Simulation summary

Q: What does r2SCAN meta-GGA give for rhombohedral Na$_3$Tm$_3$ZrS$_8$ [R$\bar{3}$m]?
A: The in-plane electron effective mass m*$_{ab}$ is 0.71 m_e and the effective mass of electrons along the crystallographic c axis is 1.7 m_e.

Q: What does r2SCAN+rVV10 give for Rb3N2F9 [P321]?
A: The in-plane electron effective mass m*$_{ab}$ is 2.4 m_e and the effective mass of electrons along the crystallographic c axis is 5.1 m_e.

Q: What does r2SCAN meta-GGA give for monoclinic AgVO$_2$F$_2$ [P2$_1$/m]?
A: The electron mass parallel to the b-axis is 0.92 m_e and the a-axis electron effective mass is 8.5 m_e.

Task: estimate the r2SCAN+rVV10 result for CsKS [Pnma].
Answer: effective mass of electrons along the crystallographic c axis 0.31 m_e, a-axis electron effective mass 0.32 m_e and electron mass parallel to the b-axis 0.34 m_e

Task: estimate the r2SCAN meta-GGA result for tetragonal magnesium metastannate (MgSnO$_3$) [I4/mcm].
Answer: in-plane electron effective mass m*$_{ab}$ 0.26 m_e and effective mass of electrons along the crystallographic c axis 0.28 m_e

Q: What does r2SCAN+rVV10 give for monoclinic C$_7$H$_8$S [P2$_1$/c]?
A: The effective mass of electrons at an angle of 3° to the crystallographic a axis is 1.6 m_e, the electron mass parallel to the b-axis is 4.6 m_e and the electron effective mass at 3° from the normal to the ab plane is 7.9 m_e.

Task: estimate the r2SCAN+U+rVV10 result for monoclinic MnNbCl$_6$ [C2/c].
Answer: m$_n$* at 24° to the bc-plane normal 4.2 m_e, electron effective mass at 4° from [10$\bar{1}$] 7.2 m_e and electron mass parallel to the b-axis 15 m_e

Q: What does r2SCAN+rVV10 give for monoclinic Cs$_2$Li$_2$SnCl$_6$ [C2/m]?
A: The electron effective mass at 6° from the normal to the ab plane is 0.62 m_e, the electron mass parallel to the b-axis is 0.88 m_e and the effective mass of electrons at an angle of 6° to the crystallographic a axis is 1.5 m_e.

Task: estimate the r2SCAN+rVV10 result for C4H7Al3FN2O12P3 [P-1].
Answer: electron effective mass at 2° from the normal to the ac plane 31 m_e

Q: What does r2SCAN meta-GGA give for NaScGe2O6 [C2/c]?
A: The electron effective mass at 13° from the normal to the ab plane is 0.42 m_e, the effective mass of electrons at an angle of 13° to the crystallographic a axis is 0.49 m_e and the electron mass parallel to the b-axis is 0.64 m_e.

Q: What does r2SCAN meta-GGA give for monoclinic Li$_2$NdPmSe$_4$ [P2/m]?
A: The electron effective mass at 8° from the c axis is 0.42 m_e, the electron mass parallel to the b-axis is 0.44 m_e and the m$_n$* at 8° to the bc-plane normal is 0.52 m_e.

Q: What does r2SCAN+rVV10 give for monoclinic C$_{16}$H$_6$F$_4$N$_4$ [P2$_1$/c]?
A: The effective mass of electrons along the crystallographic c axis is 3.9 m_e and the electron mass parallel to the b-axis is 7.5 m_e.

Q: What does r2SCAN+rVV10 give for rhombohedral K$_3$Ac$_3$NpS$_8$ [R$\bar{3}$m]?
A: The in-plane electron effective mass m*$_{ab}$ is 3.8 m_e.

Q: What does r2SCAN meta-GGA give for monoclinic K$_2$Rh$_2$GeO$_6$ [C2/m]?
A: The effective mass of electrons at an angle of 14° to the crystallographic a axis is 2.2 m_e, the electron mass parallel to the b-axis is 4.1 m_e and the electron effective mass at 14° from the normal to the ab plane is 5.4 m_e.

Task: estimate the r2SCAN+rVV10 result for C9H3BCl4F2N2 [P-1].
Answer: electron effective mass at 19° from [10$\bar{1}$] 2.8 m_e, m$_n$* at 16° to the bc-plane normal 11 m_e and electron effective mass at 11° from the b axis 20 m_e

Task: estimate the r2SCAN+rVV10 result for C6H6CuN2O4 [C2/c].
Answer: electron mass parallel to the b-axis 46 m_e and electron effective mass at 3° from the c axis 48 m_e

Q: What does r2SCAN+rVV10 give for monoclinic C$_4$H$_{13}$Na$_5$O$_{16}$P$_2$ [C2/c]?
A: The effective mass of electrons at an angle of 7° to the crystallographic a axis is 2.0 m_e, the electron effective mass at 7° from the normal to the ab plane is 3.5 m_e and the electron mass parallel to the b-axis is 37 m_e.

Q: What does r2SCAN+rVV10 give for monoclinic Sc$_2$BrCl$_2$ [C2/m]?
A: The electron mass parallel to the b-axis is 1.4 m_e, the electron effective mass at 2° from the c axis is 2.6 m_e and the m$_n$* at 2° to the bc-plane normal is 6.2 m_e.

Task: estimate the r2SCAN meta-GGA result for hexagonal Ba$_4$Mg$_3$H$_{14}$ [P$\bar{6}$2m].
Answer: in-plane electron effective mass m*$_{ab}$ 1.1 m_e and effective mass of electrons along the crystallographic c axis 0.70 m_e

Q: What does r2SCAN meta-GGA give for triclinic CuZnW$_2$O$_8$ [P1]?
A: The m$_n$* at 6° to the bc-plane normal is 7.4 m_e and the electron effective mass at 7° from [01$\bar{1}$] is 32 m_e.

Task: estimate the r2SCAN meta-GGA result for Li2PtTeO6 [Pnn2].
Answer: effective mass of electrons along the crystallographic c axis 0.97 m_e, a-axis electron effective mass 5.0 m_e and electron mass parallel to the b-axis 11 m_e

Q: What does r2SCAN+U+rVV10 give for rhombohedral MgMn$_3$Br$_8$ [R$\bar{3}$m]?
A: The in-plane electron effective mass m*$_{ab}$ is 1.5 m_e.

Q: What does r2SCAN+U give for tetragonal BiNiSbO$_6$ [P4$_2$nm]?
A: The in-plane electron effective mass m*$_{ab}$ is 0.26 m_e and the effective mass of electrons along the crystallographic c axis is 0.23 m_e.

Task: estimate the r2SCAN meta-GGA result for monoclinic K$_3$AmO$_4$ [P2/c].
Answer: electron effective mass at 5° from the c axis 2.4 m_e and m$_n$* at 5° to the bc-plane normal 14 m_e

Q: What does r2SCAN meta-GGA give for tetragonal RaEu$_2$PdO$_5$ [P4/mbm]?
A: The in-plane electron effective mass m*$_{ab}$ is 11 m_e and the effective mass of electrons along the crystallographic c axis is 17 m_e.

Q: What does r2SCAN+U+rVV10 give for hexagonal Cs$_3$Cr$_2$Br$_9$ [P6$_3$/mmc]?
A: The in-plane electron effective mass m*$_{ab}$ is 3.7 m_e and the effective mass of electrons along the crystallographic c axis is 3.5 m_e.

Task: estimate the r2SCAN meta-GGA result for Ca3PtP2 [Pnma].
Answer: electron mass parallel to the b-axis 0.67 m_e, effective mass of electrons along the crystallographic c axis 0.70 m_e and a-axis electron effective mass 1.1 m_e

Task: estimate the r2SCAN meta-GGA result for orthorhombic Pt$_3$V$_2$Se$_8$ [Pbam].
Answer: effective mass of electrons along the crystallographic c axis 0.61 m_e, a-axis electron effective mass 4.4 m_e and electron mass parallel to the b-axis 4.8 m_e

Task: estimate the r2SCAN+U result for KMnCr2O8 [P-1].
Answer: effective mass of electrons at an angle of 7° to the crystallographic a axis 5.7 m_e, electron effective mass at 12° from the normal to the ac plane 18 m_e and electron effective mass at 11° from the c axis 46 m_e

Q: What does r2SCAN meta-GGA give for monoclinic Na$_5$NbO$_5$ [C2/c]?
A: The electron mass parallel to the b-axis is 0.52 m_e, the electron effective mass at 10° from the normal to the ab plane is 0.60 m_e and the effective mass of electrons at an angle of 10° to the crystallographic a axis is 0.63 m_e.

Task: estimate the r2SCAN meta-GGA result for RaSrPb2O6 [Pmc21, orthorhombic].
Answer: effective mass of electrons along the crystallographic c axis 0.50 m_e, a-axis electron effective mass 0.59 m_e and electron mass parallel to the b-axis 0.76 m_e

Q: What does r2SCAN+rVV10 give for C7H3KN2O6 [C2/c]?
A: The electron effective mass at 3° from the normal to the ab plane is 1.9 m_e and the effective mass of electrons at an angle of 3° to the crystallographic a axis is 5.8 m_e.